First-principles data

According to r2SCAN, a (100)-cut slab of Ni2AuZn (thickness t ≈ 8 Å (ordered-cell indices), Cu substitution at the outermost Au sites) has a DOS spin polarization near EF of -51.68 % and a maximum site-projected spin moment of 0.444 μ_B.
According to r2SCAN, a neutral vacancy on the arsenic sublattice (VAs) (site 4 of 4) in ordered AlP0.5As0.5 (P3m1) (cell size N_atoms = 64) (remark: doubtful) has a total spin magnetic moment of the cell of 1 μ_B.
At the r2SCAN level, Fe substituting for Ir in IrP2 (P21/c) (1 in 12) shows a substitution energy E_sub of 1.98 eV.
According to r2SCAN, a (0 0 1)-oriented LiAlSi2O6 surface (C2/c) (film 9.8 angstroms in thickness) has a γ_surf of 1.62 J m⁻².
At the PBEsol level, a (1 0 0)-oriented Ti6MoCu surface (I4/mmm) (film 4.3 angstroms in thickness) shows a density of states within about 0.2 eV of the Fermi energy of 1.382 states/eV per atom.
At the r2SCAN+D3(BJ) level, a bromine substitutional on chlorine (BrCl) (site 1 of 2) in Bi2STeCl2 (P3m1) (substitution level 1/8) shows a theoretical maximum gap around the Fermi energy of 1.227 eV and a theoretical HOMO-LUMO gap of 1.227 eV.
At the optB86b-vdW level, neutral antisite zinc on the silicon sublattice (ZnSi) in ordered ZnSn0.5Si0.5N2 (I-4) (supercell size: 40 atoms, reference: pure elements) (remark: doubtful: it includes the strain energy of another functional's geometry) shows an E_f of 6.12 eV.
At the LDA level, a cadmium substitutional on zinc (CdZn) in Sc4Pd2NiZn (R-3m) (substitution level 1/4) shows a density of states within about 0.4 eV of the Fermi energy of 0.783 states/eV per atom.
According to MACE-MPA-0 (machine-learned potential), a neutral Ni-on-Fe antisite in La2FeNiGe4 (Amm2) (32-atom cell, from the pure elements) has an E_f of -0.96 eV.
According to PBEsol, a (0 0 1)-oriented K2NiF4-type Ca2SiO4 surface (film 5.8 angstroms in thickness) has an electron affinity (EA) of 0.99 eV.
At the B3LYP level, a phosphorus substitutional on oxygen (PO) (site 3 of 3) in Na2TeO3 (P21/c) (substitution level 1/24) shows a theoretical maximum gap around the Fermi energy of 2.261 eV, a theoretical HOMO-LUMO gap of 1.937 eV, a total spin magnetic moment of the cell of 1 μ_B and a maximum site-projected spin moment of 0.488 μ_B.
At the HSE06 level, YRhZn4 (F-43m) shows a theoretical maximum gap around the Fermi energy of 0.490 eV and a theoretical HOMO-LUMO gap of 0.490 eV.
According to HSE06, ordered Ba0.75Ca0.25O (Pm-3m) has a mean atomic volume of 19.6 Å3/atom.
According to DD-RSH-CAM, RbIn5S8 (C2/m) has a theoretical maximum gap around the Fermi energy of 2.677 eV and a theoretical HOMO-LUMO gap of 2.677 eV.
According to HSE06, a (10-10)-oriented LaRu2NiGa4 surface (R-3m) (film 4.8 angstroms in thickness) has a theoretical band-gap energy of 0.00 eV.
According to HISS, a neutral Rh vacancy (site 2 of 4) in kingstonite (Rh3S4) (C2/m) (42-atom cell) has a density of states within about 0.4 eV of the Fermi energy of 0.217 states/eV per atom.
According to PBEsol, P substituting for C in Ta2GaC MAX phase (P63/mmc) (1 in 8) (remark: doubtful) has a substitution energy E_sub of 2.22 eV.
At the HSE06 level, a (0 1 0)-oriented Si3CSn2 surface (Cm) (film 3.8 angstroms in thickness) (remark: doubtful: it includes the strain energy of another functional's geometry) shows a γ_surf of 0.82 J m⁻².
According to PBEsol, the (001) surface of BaCa2Sn (Cmcm) (4.5 Å film) has a γ_surf of 0.59 J m⁻².
According to mBEEF, a (0 1 0)-oriented ordered In0.5Al0.5S surface (Ima2) (film 9.0 angstroms in thickness) has an electron affinity (EA) of 3.15 eV.
At the PET-OMat-S (machine-learned potential) level, a sulfur substitutional on bromine (SBr) (4-fold site) in RbCu2Br3 (Cmcm) (substitution level 1/12) shows a substitution energy E_sub of 0.47 eV.
At the r2SCAN+D3(BJ) level, a two-dimensional crystal of NbSeTe (R3m) (1L) shows a heat of formation of -0.64 eV atom⁻¹.
According to LDA, HfAu5 (Cmmm) has a density of states within about 0.2 eV of the Fermi energy of 0.460 states/eV per atom.
At the r2SCAN level, a chlorine substitutional on nitrogen (ClN) in cubic GaN (substitution level 1/16) (remark: doubtful) shows a substitution energy E_sub of 4.80 eV.